First-principles data

HSE gives FeRuAlP in #25 (1/1 SL) (remark: doubtful: the cell isn't fully relaxed) a magnetic moment per atom of 0.53 μB per atom. PET-OMAD-S (machine-learned potential) predicts that Y2ZnAl in #123 has a V/N of 22.3 Å3/atom.